Computed values

α-cristobalite SiO$_2$(101) at a hydroxyl coverage of 4.9 nm⁻² (one OH per silanol Si), reaction O-AlMe(OiPr)* + N2H4 → O-Al(OiPr)(NHNH2)* + CH4 (co-reactant's ligand exchange; following O-H* + AlMe2(OiPr) → O-AlMe(OiPr)* + CH4; the grafted Al is bonded to one O and one OH of the surface), simulation box cross-sectional area: 1.63 nm2; HSE06-D3(BJ)//r²SCAN+rVV10; lowest unoccupied energy level of the product slab with respect to vacuum, without any gaseous by-product: -1.12 eV